DFT results

Calculations on a (0001)-oriented film of indium oxide In2O3 (about 10 Å thick) with HSE06@PBE yield a calculated Eg^dir of 2.812 eV.
Calculations on BiLiSeTe (Pmn2_1) with PBEsol yield an E_form of -0.54 eV atom⁻¹.
With PBE+D3(BJ), we obtain for BiSb5Se3Te6 (Cm) an E_form of -0.21 eV atom⁻¹.
With PBEsol, we obtain for ordered PtGe0.5Si0.5 (Pmma) a cell length a of 4.901 Å, a lattice constant b of 4.905 Å, a c-axis length of 5.015 Å, a mass per unit volume of 13.52 g cm⁻³, a mean nearest-neighbour (NN) spacing of 2.488 Å and a smallest interatomic separation of 2.483 Å.
Calculations on MoRb4SeS3 (R3m) with PBE yield an E_form of -0.86 eV atom⁻¹.
With PBE, we obtain for the (10-10) NiAs-type CrTe surface (14.3 Å film) a work function of 4.50 eV.
With MACE-MPA-0 (machine-learned potential), we obtain for the (0 0 1) ordered Sn0.5Ge0.5 surface (Pmma) (6.2 Å film, hydrogen-capped) a surface formation energy with respect to the bulk and H2 molecules of 0.700 J/m².
With PBEsol, we obtain for spinel Ga2ZnO4 (Fd-3m) an εs of 11.1. As measured, it has a static permittivity of 9.8 (spinel, ceramic).
Calculations on TiTa2Ge2Si4 (C222) with PBEsol (remark: doubtful: it includes the strain energy of another functional's geometry) yield an energy relative to the composition-weighted average of Ta3Ge2Si4 and Ti3Ge2Si4 in their C222 forms of -26.80 meV/atom.
Calculations on V_In⁰ in CuAl2-type In2Ag (24-atom cell) with PBEsol yield a density of states within about 0.4 eV of the Fermi energy of 0.420 states/eV per atom.
With PBE, we obtain for a (110)-oriented film of gallium arsenide GaAs (about 8 Å thick, with N for the outermost As) (remark: doubtful: the gap is so narrow that the bands may be crossed or inverted) a calculated Eg^dir of 0.040 eV.
With PET-OMat-S+D3(BJ) (machine-learned potential), we obtain for Al substituting for Ga (site 1 of 2) in In2GaN3 (P3m1) (1 in 6) a substitution energy E_sub of -1.62 eV.
Calculations on Cd_Bi in Pd-Bi compound PdBi (P6_3/mmc) (1 in 16) with PBE yield a substitution energy E_sub of 0.23 eV.
With r2SCAN+D3(BJ), we obtain for the tungsten molybdenum tin telluride WMo2SnTe8 (Pm) a density of states within about 0.4 eV of the Fermi energy of 0.392 states/eV per atom.
Calculations on La_Ce in cerium cobalt silicide CeCo2Si2 (I4/mmm) (1 in 5) with PBEsol yield a density of states within about 0.4 eV of the Fermi energy of 1.256 states/eV per atom.
With WC, we obtain for the (1 1 0) zinc-blende BN surface (12.7 Å film) (remark: doubtful: it includes the strain energy of another functional's geometry) a surface energy σ of 3.38 J/m².